Computed values

cubic zinc telluride (F-43m), Ga on the Zn site, q = +1, no scattering by free electrons or holes
functional: PBEsol (partly with r2SCAN force constants) + T-matrix and Boltzmann transport
remark: the same calculation in r2SCAN missed its lab check on dopants that give free carriers; the defect's scattering is probably a little low
defect density required to reduce the lattice thermal conductivity by 10% at room temperature: 2.1e+20 per cm³

wurtzite AlN (P63mc), interstitial Co, charge -1, no free-carrier scattering, averaged over directions
functional: PBEsol (partly with r2SCAN force constants) + T-matrix and Boltzmann transport
remark: the same calculation in r2SCAN missed its lab check on dopants that give free carriers; the defect's scattering is probably a little low; from a small supercell, whose images affect the defect strongly
defect density required to reduce the lattice thermal conductivity by 10% at room temperature: 3.9e+18 per cm³
defect density required to reduce the lattice thermal conductivity by 50% at room temperature: 5.6e+19 per cm³